Q: What does r²SCAN give for GaNi₉V₂ (P4/mmm)?
A: The real permittivity ε′ at 633 nm is -12 and the ε_2 at 633 nm is 42.